{"compound": "rock-salt potassium iodide", "method": "r2SCAN+rVV10 shifted to the HSE06 gap", "direct absorption edge (α = 10 μm⁻¹) [eV]": 5.85, "absorption coefficient at 589 nm from direct transitions [per μm]": 0.00, "theoretical maximum power conversion efficiency of a 0.5 μm thick solar cell from direct absorption [%]": 0.0}
{"compound": "InCoAgF₆", "space_group": "P3̄1c", "method": "r2SCAN+U", "electron effective mass for density of states calculations [m_e]": 0.34, "Nc at 300 K [cm⁻³]": 5e+18, "energy separation to the next conduction band of the same spin [eV]": 1.16, "E_CBM(opposite spin) − E_CBM [eV]": 0.07, "hole effective mass [m_e]": 7.1, "hole DOS effective mass [m_e]": 14}
{"compound": "MgV2Ga4", "space_group": "I4/mmm", "method": "DFT (r2SCAN)", "formation energy per atom [eV per atom]": -0.3}
{"compound": "ordered SrIn₀.₇₅Al₀.₂₅", "space_group": "Pmm2", "method": "DFT (r2SCAN)", "compression modulus [GPa]": 29}